Simulation summary

[HSE06] h-BN (space group P63/mmc), vacancy of N next to interstitial H, at the measured lattice, charge -1, spin 1/2, about Cs symmetry, nucleus: B with 2 N at 1.48 to 1.58 Å and 1 B at 1.86 Å, with the most spin, mean of 2 alike: ¹¹B quadrupolar coupling constant C_Q = 2.00 MHz, EFG asymmetry (V_xx − V_yy)/V_zz = 0.59, net spin within the atom's Voronoi cell = 0.310 electrons, integrated s spin density inside the atomic PAW sphere = 0.010 electrons, spin-up minus spin-down p occupation in the atom's PAW sphere = 0.144 electrons
[r2SCAN on HSE06 geometries] alpha-quartz SiO2 (space group P3221), B on Si's site next to F on O's site, charge -1, spin 1/2, about C1 symmetry, nucleus: B with 3 O at 1.43 to 1.44 Å and 1 F at 1.48 Å, part of the defect, 3.45 Å from the atom with the most spin (remark: this charge is never the stable one): ¹¹B quadrupolar coupling constant C_Q = 1.29 MHz, net spin within the atom's Voronoi cell = 0.006 electrons
[HSE06] 4H-SiC (space group #186), B interstitial, 4H polytype, charge +2, spin 1/2, about C3v symmetry, nucleus: B with 3 C at 1.66 to 1.67 Å and 3 Si at 2.15 Å, part of the defect and with the most spin: ¹¹B quadrupolar coupling constant C_Q = -0.43 MHz, EFG asymmetry (V_xx − V_yy)/V_zz = 0.00, net spin within the atom's Voronoi cell = 0.431 electrons, integrated s spin density inside the atomic PAW sphere = 0.055 electrons, spin-up minus spin-down p occupation in the atom's PAW sphere = 0.218 electrons
[HSE06] zinc-blende SiGe (space group F-43m), B on Si's site next to a vacancy of Si, an ordered alloy, charge 0, spin 1/2, about Cs symmetry, nucleus: B with 4 Ge at 2.07 to 2.18 Å, part of the defect, 6.01 Å from the atom with the most spin: ¹¹B quadrupolar coupling constant C_Q = 0.53 MHz, EFG asymmetry (V_xx − V_yy)/V_zz = 0.36, net spin within the atom's Voronoi cell = 0.005 electrons, spin-up minus spin-down p occupation in the atom's PAW sphere = 0.003 electrons
[r2SCAN on HSE06 geometries] c-Si, substitutional B neighboring a Cr interstitial, charge +1, spin 2, about Cs symmetry, nucleus: B with 4 Si at 2.09 to 2.19 Å and 1 Cr at 2.23 Å, part of the defect, 2.23 Å from the atom with the most spin: ¹¹B quadrupolar coupling constant C_Q = -0.77 MHz, net spin within the atom's Voronoi cell = 0.028 electrons
[r2SCAN on HSE06 geometries] hexagonal GaN, B dopant on a Ga site neighboring a B dopant on a Ga site, charge +1, spin 1/2, about C1 symmetry, nucleus: B with 3 N at 1.52 to 1.53 Å, part of the defect, 2.92 Å from the atom with the most spin: ¹¹B quadrupolar coupling constant C_Q = 3.59 MHz, net spin within the atom's Voronoi cell = -0.001 electrons
[HSE06] sinoite (Si2N2O), B dopant on a Si site neighboring a H interstitial, charge +1, spin 1/2, about C1 symmetry, nucleus: B with 1 O at 1.43 Å and 3 N at 1.52 to 1.70 Å, part of the defect, 1.64 Å from the atom with the most spin: ¹¹B quadrupolar coupling constant C_Q = -1.25 MHz, EFG asymmetry (V_xx − V_yy)/V_zz = 0.80, net spin within the atom's Voronoi cell = -0.013 electrons, integrated s spin density inside the atomic PAW sphere = -0.004 electrons, spin-up minus spin-down p occupation in the atom's PAW sphere = -0.013 electrons
[HSE06] β-Si3N4, B dopant on a Si site neighboring a C dopant on a Si site, charge +1, spin 1, about Cs symmetry, nucleus: B with 4 N at 1.55 to 1.61 Å, part of the defect, 1.61 Å from the atom with the most spin: ¹¹B quadrupolar coupling constant C_Q = 1.01 MHz, EFG asymmetry (V_xx − V_yy)/V_zz = 0.15, net spin within the atom's Voronoi cell = -0.018 electrons, integrated s spin density inside the atomic PAW sphere = -0.007 electrons, spin-up minus spin-down p occupation in the atom's PAW sphere = -0.020 electrons